According to HSE06, V_O with added F near the a-Al2O3/a-InGaZnO4 interface (1.2 angstroms inside the Al2O3 (amorphous) from interface 1) (remark: one site in one model; includes a wider rearrangement of the stack; a lower structure may be missing; not checked against measurements) has a binding energy (positive if bound) relative to interstitial F 4.2 Å into the amorphous Al2O3, Fermi level at the VBM of amorphous InGaZnO4 of 0.80 eV, an Eb(F) referenced to F interstitial 4.2 Å inside a-Al2O3, bound > 0, EF = midgap of a-InGaZnO4 of 0.80 eV and a F binding energy relative to interstitial F 4.2 Å into a-Al2O3, positive if bound, EF at the CBM of a-InGaZnO4 of 0.80 eV.